orthorhombic Hf₃NiIr₂ZnAl₂ (Amm2, no. 38), 193Ir Mössbauer spectrum / DFT (r2SCAN) / isomer shift (IS) at the Ir site relative to Ir metal: 1.84 mm/s
tetragonal Ni₆IrZn (P4/mmm, no. 123), 193Ir Mössbauer spectrum / DFT (r2SCAN) / isomer shift (IS) at the Ir site relative to Ir metal: 0.88 mm/s
tetragonal Y₂IrPd₃Ge₄ (P4mm, no. 99), 193Ir Mössbauer spectrum / DFT (r2SCAN) / isomer shift (IS) at the Ir site relative to Ir metal: 0.52 mm/s
hexagonal Y₆IrGe₂ (P-62m, no. 189), 193Ir Mössbauer spectrum / DFT (r2SCAN) / isomer shift (IS) at the Ir site relative to Ir metal: 2.12 mm/s
monoclinic Na₂CrIr₂S₆ (C2/m, no. 12), 193Ir Mössbauer spectrum / DFT (r2SCAN) / isomer shift (IS) at the Ir site relative to Ir metal: -0.66 mm/s
monoclinic La₄IrPd (P2₁/m, no. 11), 193Ir Mössbauer spectrum / DFT (r2SCAN) / isomer shift (IS) at the Ir site relative to Ir metal: 2.90 mm/s
La4IrS3 (Cmmm), 193Ir Mössbauer spectrum / r2SCAN+rVV10 / isomer shift (IS) at the Ir site relative to Ir metal: 3.76 mm/s
half-Heusler HfIrBi (F-43m, no. 216), 193Ir Mössbauer spectrum / DFT (r2SCAN) / isomer shift (IS) at the Ir site relative to Ir metal: 0.37 mm/s / iridium quadrupole splitting Δ: 0.00 mm/s
cubic CoNiIrGa (F-43m, no. 216), 193Ir Mössbauer spectrum / DFT (r2SCAN) / isomer shift (IS) at the Ir site relative to Ir metal: -0.02 mm/s / iridium quadrupole splitting Δ: 0.00 mm/s
cubic Co₈IrS₈ (Fm-3m, no. 225), 193Ir Mössbauer spectrum / DFT (r2SCAN) / isomer shift (IS) at the Ir site relative to Ir metal: -1.06 mm/s
rhombohedral Y₂IrSe (R-3m, no. 166), 193Ir Mössbauer spectrum / DFT (r2SCAN) / isomer shift (IS) at the Ir site relative to Ir metal: 3.23 mm/s
cubic ScZrFeIr (F-43m, no. 216), 193Ir Mössbauer spectrum / DFT (r2SCAN) / isomer shift (IS) at the Ir site relative to Ir metal: 2.12 mm/s
orthorhombic Sc₃IrGe₂ (Pnma, no. 62), 193Ir Mössbauer spectrum / DFT (r2SCAN) / isomer shift (IS) at the Ir site relative to Ir metal: 1.26 mm/s
orthorhombic HfZr₂Ir₂PdAl₃ (Amm2, no. 38), 193Ir Mössbauer spectrum / DFT (r2SCAN) / isomer shift (IS) at the Ir site relative to Ir metal: 1.77 mm/s
Sr2IrNbO6 (C2/m), 193Ir Mössbauer spectrum / DFT (r2SCAN) / isomer shift (IS) at the Ir site relative to Ir metal: -2.00 mm/s
orthorhombic Ir₂Al₅ (Cccm, no. 66), 193Ir Mössbauer spectrum / DFT (r2SCAN) / isomer shift (IS) at the Ir site relative to Ir metal: 0.69 mm/s